Q: What does optB88-vdW//r2SCAN+rVV10 give for the reaction N-H* + HfCl4 → N-HfCl3* + HCl at a full inhibitor layer of 1,2,4-triazole (bound by triazole + NH2* → C2H2N3* + NH3; 3.4 per nm²) on amorphous Si3N4 surface with 4.3 NH2 nm⁻² and 4.3 NH nm⁻² (1.16 nm² surface unit cell) (remark: not checked against measurements; its edge-sharing tetrahedra may be unusually reactive; one patch of a glass that a learned potential made; the slab has a lower form)?
A: The transition-state energy (relative to the separated reactants) is 0.40 eV, the activation barrier (from the adsorbed state) is 1.94 eV, the shift of the transition-state energy by the inhibitor (inhibited less uninhibited surface, each at its best site) is 1.62 eV, the reaction energy (from the separated reactants to the adsorbed products) is -0.12 eV and the reaction energy (from the separated reactants to the separated products) is 0.27 eV.

Q: What does rev-vdW-DF2//r2SCAN+rVV10 give for the reaction HfCl4 → HfCl3* + Cl* at a full inhibitor layer of 1-hexyne (bound by BuCCH → C6H9* + ½ H2; 5.4 per nm²), less one molecule per cell, on bare W(110) (1.48 nm² cell) (remark: not checked against measurements; from a constrained structure, not a true saddle; the top may be a constrained point on the way into the layer)?
A: The transition-state energy (relative to the separated reactants) is 1.07 eV and the shift of the transition-state energy by the inhibitor (inhibited less uninhibited surface, each at its best site) is 3.69 eV.

Task: estimate the r2SCAN+rVV10 result for the reaction CoCp(CO)2 → Co(CO)2* + C5H5* (CoCp(CO)2 = dicarbonyl(cyclopentadienyl)cobalt) on clean TiN(100) surface (1.16 nm² surface unit cell) (remark: this method missed its lab check on barriers; a higher saddle may lie on the way; a lower path may exist; the saddle may be that of another motion).
Answer: transition-state energy (relative to the separated reactants) -0.93 eV

Task: estimate the rev-vdW-DF2//r2SCAN+rVV10 result for the reaction O-H* + Hf(MeCp)2Me(OMe) → O-Hf(MeCp)2Me* + MeOH (Hf(MeCp)2Me(OMe) = methoxo(methyl)bis(methylcyclopentadienyl)hafnium) at a full inhibitor layer of acetic acid (bound by AcOH + OH* → C2H3O2* + H2O; 6.7 per nm²), less one molecule per cell, on amorphous HfO2 with 6.7 OH per nm² (1.19 nm² cell) (remark: not checked against measurements; a surface atom is drawn up, over an unknown barrier; an unconfirmed saddle; one patch of a glass that a learned potential made).
Answer: transition-state energy (relative to the separated reactants) 0.85 eV, activation barrier (from the adsorbed state) 1.54 eV and shift of the transition-state energy by the inhibitor (inhibited less uninhibited surface, each at its best site) 1.34 eV